Computed values

## C₂₄H₂₀BrNO₃ (P1)
r²SCAN+rVV10 results
electron effective mass: 4.80 m_e

## Cs₂AgCuCl₄ (Fddd)
r²SCAN+rVV10 results
electron effective mass: 0.44 m_e

## Rb2CeYSe4 (P2/m)
r²SCAN+rVV10 results
electron effective mass: 1.50 m_e

## TiTcRhGe (F-43m)
r2SCAN results
electron effective mass: 1.30 m_e